First-principles data

| Crystal | Space group | Case | Theory | Remark | Result |
|---|---|---|---|---|---|
| tetragonal YB₄ | P4/mbm | r2SCAN structure | HSE06 + Boltzmann transport with a constant mean free path | the same calculation in r2SCAN missed its lab check; so anisotropic that a polycrystal's value can lie far from the mean | apparent Hall density at T = 295 K based on the magnitude of the average RH 0.981 ×10²² cm⁻³; Hall mobility at 295 K divided by the mean free path in nm 1.99 cm²/(V s) |
| amorphous InGaZnO4 of low density (5.53 g/cm³) | - | H atom (of a hydroxyl; nearest O at 0.968 and 2.88 Å; its O has Zn at 2.03 Å (which has 4 O), Zn at 2.05 Å (4 O), In at 2.47 Å (6 O)) at interstitial H (charge +1; as a hydroxyl; nearest metals Zn at 2.5 Å, Zn at 2.5 Å, In at 2.8 Å, Zn at 3.4 Å and In at 3.5 Å) | DFT (r2SCAN) | such values missed their lab check, which had only other elements; a learned potential made the glass | ²H QCC (C_Q) 0.303 MHz; η (EFG) 0.02 |
| V_In with added H near the a-HfO₂/a-In₂O₃ interface | - | 3.0 Å into the amorphous In2O3 from interface 1 | hybrid DFT (HSE06) | one site in one model; its depth differs with its charge; this method missed its lab check | isotropic hyperfine coupling constant A_iso of the 17O nucleus with the most spin density, charge state +2 -40.3 MHz |
| the gas-phase reaction MoO2Br2 + Si(CH3)(OSiH3)3 → MoO(OSi(OSiH3)3)(CH3)Br2 | - | second reactant: a molecular model of a methyl; surface modeled: a low-k organosilicate | r2SCAN-D4//ωB97X-D3(BJ) (ωB97X-V for some structures) | not checked against measurements; another of the model's groups binds in the highest saddle, which may lie too low | enthalpy of the singlet transition state relative to the separated reactants at 298 K 126.0 kJ mol⁻¹ |